Calculated properties

We ran r²SCAN on monoclinic SiSn [No. 8] (under biaxial strain of -1.5% in the (001) plane) and found that its density of states N(E) averaged over approximately EF ± 0.2 eV is 0.037 states/eV per atom, its E_strain is 4.879 meV/atom and its avg. in-plane stress (+ = tension) is -1.952 GPa.
We ran GGA-PBE on tetragonal ScAlAs2 [No. 123] (remark: doubtful) and found that its density of states N(E) averaged over approximately EF ± 0.2 eV is 0.221 states/eV per atom.
When cubic BaLaTi2O6 [No. 225] is calculated with DFT-LDA, the density of states N(E) averaged over approximately EF ± 0.2 eV is 0.244 states/eV per atom.
When rhombohedral CoCdO3 [No. 148] is calculated with GGA-PBEsol, the density of states N(E) averaged over approximately EF ± 0.2 eV is 0.473 states/eV per atom and the maximum site-projected spin moment is 0.764 Bohr magnetons.